With a learned potential, we obtain for Sc3AlO6 (Pna21) a height above the crystal of the lowest other structure that a search finds, as a learned potential, and not DFT, relaxes both of -45 meV per atom. With a learned potential, we obtain for KOs2O6 (Fd-3m) a height above the crystal of the lowest other structure that a search finds, as a learned potential, and not DFT, relaxes both of -40 meV per atom. With a learned potential, we obtain for NiMgSi2 (Cmcm) a height above the crystal of the lowest other structure that a search finds, as a learned potential, and not DFT, relaxes both of -21 meV per atom. Calculations on FeSbO3 (Pcca) with a learned potential yield a height above the crystal of the lowest other structure that a search finds, as a learned potential, and not DFT, relaxes both of -23 meV per atom. With a learned potential, we obtain for LuSbO4 (P2/c) a height above the crystal of the lowest other structure that a search finds, as a learned potential, and not DFT, relaxes both of -18 meV per atom. With a learned potential, we obtain for AlPt4Y (Cmmm) a height above the crystal of the lowest other structure that a search finds, as a learned potential, and not DFT, relaxes both of -11 meV per atom. Calculations on Be3CaO4 (P-62c) with a learned potential yield a height above the crystal of the lowest other structure that a search finds, as a learned potential, and not DFT, relaxes both of -13 meV per atom.